crystal; symmetry; system; method; average transverse strain [%]
Y2PdInSn4; P4/mmm, #123; +1.5% uniaxial strain along [110]; PBEsol; -0.512
AgIn2; R3m, #160; -1.5% uniaxial strain along [11-20]; PBE; 0.711